Simulation summary

Task: estimate the HSE06 result for HfIrBeGa in F-43m, No. 216.
Answer: theoretical direct band gap 1.12 eV and crystallographic density D_x 12.76 g/cm3

Task: estimate the HSE06 result for ZnAl2SnAs4 in I-42m, No. 121.
Answer: theoretical direct band gap 1.62 eV and theoretical electronic band gap E_g with SOC included 1.51 eV

Q: What does HSE06 give for Nd2Zr3O9 in P-1 (remark: 4f levels left out)?
A: The theoretical direct band gap is 5.46 eV and the theoretical electronic band gap E_g with SOC included is 5.45 eV.

Task: estimate the HSE06 result for B2P2O7F2 in C2, No. 5.
Answer: theoretical direct band gap 9.55 eV

Task: estimate the HSE06 result for SrNb2N4 in P21/c, No. 14.
Answer: theoretical direct band gap 3.44 eV, crystallographic density D_x 4.56 g/cm3 and decomposition energy (negative if stable) -16 meV per atom

Q: What does HSE06 give for TiPdPb in F-43m, No. 216?
A: The theoretical direct band gap is 1.49 eV.

Task: estimate the HSE06 result for Ti3GeO8 in P2.
Answer: theoretical direct band gap 4.09 eV, theoretical electronic band gap E_g with SOC included 3.77 eV, crystallographic density D_x 4.84 g/cm3 and decomposition energy (negative if stable) 43 meV per atom

Task: estimate the r2SCAN+rVV10 result for CdMoSeO6 in P21212, No. 18.
Answer: theoretical direct band gap 3.63 eV

Q: What does HSE06 give for MgInAlSnSb4 in I-4, No. 82?
A: The theoretical direct band gap is 1.07 eV.

Measurements on BiOF (P4/nmm) find a band gap of 3.4 eV and a band gap of 3.6 eV (matlockite (PbFCl) type).
Task: estimate the HSE06 result for zavaritskite (BiOF).
Answer: theoretical direct band gap 4.50 eV and theoretical electronic band gap E_g with SOC included 4.02 eV

Task: estimate the HSE06 result for K3WN3 in Cmcm, No. 63.
Answer: theoretical direct band gap 2.58 eV

Task: estimate the HSE06 result for LaSc2AlTe6 in Cmc21.
Answer: theoretical direct band gap 1.61 eV, crystallographic density D_x 5.05 g/cm3 and decomposition energy (negative if stable) 68 meV per atom